First-principles data

Within r2SCAN ΔSCF on r2SCAN+rVV10 geometries, a Cl atom (bonded to Si) of intact adsorbed SiCl4 on bare Mo(110) surface (adsorption density 0.89 nm⁻²) (remark: not checked against measurements; at best metastable, as a reacted form is lower; a charge-transfer final state, so the main line may lie higher) is found to have a ΔBE(Cl 2p3/2) vs. Cl bonded to Si in SiCl4(g) (adsorbate-free surface work function Φ added) of -1.22 eV and a final-state component ΔE_final of the Cl 2p3/2 shift from Cl bonded to Si in SiCl4 gas, after addition of the work function of the surface without adsorbate of -2.41 eV. The band of the antisymmetric C-H stretch of CH3 bonded to Si (11 modes per cell) on amorphous SiO2 with 4.1 Si-CH3 per nm² (A_cell = 1.5 nm²) was studied in DFT-PBEsol (remark: such values missed their lab check in r2SCAN+rVV10; one small patch, and a learned potential made the glass), where its harmonic freq. (intensity-weighted avg.) equals 3066 cm-1. an isolated pair of neutral Li and Ne atoms (lowest electronic state found, relative to the separate atoms) was studied in scalar-relativistic LDA (remark: not checked against measurements), where its energy relative to the separated atoms at R = 1.2 Å equals 3.062 eV, its energy relative to the separated atoms at R = 1.3 Å equals 1.786 eV, its energy relative to the separated atoms at R = 1.4 Å equals 1.042 eV, its energy relative to the separated atoms at R = 1.5 Å equals 0.612 eV, its energy relative to the separated atoms at R = 1.6 Å equals 0.366 eV and its energy relative to the separated atoms at R = 1.8 Å equals 0.146 eV. Within r2SCAN on HSE06 geometries, a vacancy of Si in HfSiO4 [I41/amd] (charge -3, spin 1/2, about Cs symmetry, nucleus: Hf with 8 O at 1.91 to 2.35 Å, 4.5 Å from the atom with the most spin) (remark: this charge is never the stable one) is found to have an atomic spin population (Voronoi partitioning) of 0.002 electrons. the gas-phase DEA reaction MoOCl3 + e⁻ → MoOCl2 + Cl⁻ was studied in PBE0-D3(BJ)//ωB97X-D3(BJ) (remark: not checked against measurements), where its thermodynamic threshold (T = 0 K) equals -0.18 eV. Within ωB97M-V/C-PCM//B3LYP-D4, Ge–O bond cleavage in GeF3-OSiH3 (a cluster model of SiGe oxide) by HF in aqueous solution (3 additional explicit water molecules, 1 M etchant, associative mechanism, second alternative to the lowest pathway found) (remark: this method missed its lab check; rough, as a constrained structure stands in for a saddle) is found to have a free energy of activation ΔG_act (25 °C, max. rise from reactants or any prior minimum) of 47.2 kJ mol⁻¹. Within LAK on r2SCAN geometries, an H atom (neighbours In at 1.85 Å (which has 5 O), In at 1.93 Å (4 O); nearest O at 2.67 and 2.91 Å) at an O vacancy holding one H (charge -1; as H on metal; the missing O was bonded to 4 In; nearest metals In at 1.9 Å, In at 2.0 Å, In at 2.3 Å, In at 2.3 Å and Ga at 3.5 Å) in non-crystalline In–Ga–Zn oxide with [In]:[Ga]:[Zn] = 3:1:2 (remark: such values missed their lab check, which had only other elements; a learned potential made the glass; metals trap two of the electrons, and in HSE06 such forms are almost never as stable as charge +1) is found to have a ²H NMR quadrupolar coupling parameter C_Q of 0.066 MHz and an asymmetry parameter of the nuclear quadrupole interaction of 0.12. B1-phase GaN with Ca occupying 16.7% and Hf occupying 16.7% of cation sites (fully relaxed Ga32Ca8Hf8N48 supercell, one special quasi-random structure) was studied in DFT-PBEsol (remark: the same calculation in r2SCAN+rVV10 missed its lab check), where its energy relative to the wurtzite phase equals 334.1 meV per formula unit. The Al_Si–O_i complex in β-trisilicon tetranitride [P63/m] (charge 0, spin 1/2, about C1 symmetry, nucleus: O with 1 N at 1.44 Å and 1 Al at 1.99 Å, part of the defect and with the most spin) was studied in DFT-HSE06, where its isotropic ¹⁷O hyperfine constant A_iso equals -42.9 MHz, its A_dip(¹⁷O) (A∥ = A_iso + 2A_dip) equals -81.6 MHz, its ¹⁷O CQ equals 14.5 MHz, its nuclear quadrupole coupling asymmetry η equals 0.89, its atomic spin population (Voronoi partitioning) equals 0.468 electrons and its spin-up minus spin-down s occupation in the atom's PAW sphere equals 0.008 electrons. Within DFT-r2SCAN, sphalerite-type Al0.83Sc0.17N with La occupying 8.33% of the cation sublattice (fully relaxed Al36Sc8La4N48 supercell, one special quasi-random structure) (remark: not checked against measurements) is found to have an energy relative to the wurtzite phase of 68.0 meV per formula unit. A Si atom (bonded to N and 3 C) of intact adsorbed SiMe3(NMe2) on hydroxylated anatase TiO2(001) surface (4.7 terminal OH/nm²) (adsorption density 0.78 nm⁻²) was studied in HSE06 ΔSCF on r2SCAN+rVV10 geometries (remark: its lab check passed, but had no case like this; the real surface's full reconstruction is left out; at best metastable, as a reacted form is lower), where its Si 2p3/2 XPS peak position on a binding-energy scale zeroed at the adsorbate-free surface's vacuum level and calibrated with one measured line equals 105.97 eV. Within B2GP-PLYP-D3(BJ)//ωB97X-D3(BJ), the gas-phase dissociative ionization e⁻ + SiF3Br → SiF2Br⁺ + F + 2 e⁻ (remark: not checked against measurements) is found to have a thermodynamic threshold (T = 0 K) of 15.12 eV. Within ωB97M-V/SMD//B3LYP-D4, the aqueous cleavage of the Si-O bond of Si(CH3)3-OSi(OH)3 (a cluster model of a silylated oxide or low-k film) by water (helped by acetic acid) (1 M etchant, +3 explicit H2O, direct reaction, no adduct formed) (remark: this method missed its lab check) is found to have an electronic energy of the reactant complex relative to the isolated reactants of -58.9 kJ mol⁻¹, an electronic energy of the transition state relative to the separated reactants (Si-O forms, Si-O breaks and H transfer) of 36.8 kJ/mol and an electronic energy ΔE of the product complex referenced to the free reactants of -36.8 kJ mol⁻¹. The etch step (*Si)GeCl3 → *SiCl + GeCl2(g) (GeCl2 leaving; once the site has reacted with 2 Cl2) on Cl-terminated Si0.5Ge0.5(100)-(2×1) surface with one Cl per dimer atom (site with one Ge atom initially bonded to three Cl (2.17, 2.17, 2.17 Å) and one Si (2.52 Å), 1.22 nm² surface cell) was studied in RPBE//r2SCAN+rVV10 (remark: not checked against measurements; includes the strain of a crowded layer; one random arrangement of the alloy), where its reaction energy to the separated products, at the best site found equals -1.81 eV and its surface reaction energy before product desorption equals -1.42 eV. An In atom (bonded to 5 O; 3.77 Å from the defect) at an O vacancy holding two H (charge 0; as two H on metals; the missing O was bonded to 3 In; nearest metals In at 1.9 Å, In at 2.2 Å, In at 2.3 Å, Zn at 2.9 Å and Zn at 3.2 Å) in non-crystalline In–Ga–Zn oxide with [In]:[Ga]:[Zn] = 4:2:3 was studied in HSE06 on r2SCAN geometries (remark: such values missed their lab check, which had only other elements; a learned potential made the glass), where its ¹¹⁵In C_Q equals -242 MHz. rock-salt NbC [Fm-3m] (r2SCAN structure) was studied in r2SCAN + SOC, where its ρ₀ × λ, isotropic constant electron mean free path equals 7.16 ×10⁻¹⁶ Ω m².